Calculated properties

Zn-doped rock-salt CaO (1 Zn replacing Ca in 16 formula units) (stress-free, space group I4mm, pseudocubic axes a ≤ b ≤ c) was studied in PBEsol on r²SCAN+rVV10 geometries (remark: not checked against measurements; functionals give different space groups), where its a-axis Born effective charge averaged over the Ca atoms equals 2.37 e, its mean calcium dynamical effective charge along the b axis equals 2.37 e, its Born effective charge along c averaged over all Ca ions equals 2.37 e, its a-axis Born effective charge averaged over the Zn atoms equals 2.35 e, its mean zinc dynamical effective charge along the b axis equals 2.35 e and its Born effective charge along c averaged over all Zn ions equals 2.35 e.
Within TASK on r²SCAN+rVV10 geometries, the Mo/o-Hf0.5Zr0.5O2/Mo stack in short circuit ((001)-oriented Pca2_1 film, (110)-oriented metal) (8 cation planes thick, ordered alloy, bcc Mo strained to fit the film, abrupt single-domain model, polarization counted from cubic fluorite, with 1/2 O added for each outermost cation at its top interface, at the bottom electrode) (remark: the same calculation in r2SCAN+rVV10 missed its lab check; includes any change in the interface's bonding) is found to have a change in electron Schottky barrier height on polarization reversal (P away from minus toward the electrode) of 0.07 eV.